According to LAK on r2SCAN geometries, an O atom (bonded to 2 In and 1 Ga; 3.59 Å from the defect) at interstitial H (charge -1; as H on metal; nearest metals Ga at 1.8 Å, In at 1.9 Å, Ga at 2.7 Å, Zn at 3.0 Å and In at 3.1 Å) in amorphous InGaZnO4 (a-InGaZnO4) (remark: such values missed their lab check; a learned potential made the glass; usually not the lowest form at this charge) has a quadrupole coupling C_Q of ¹⁷O of 5.64 MHz.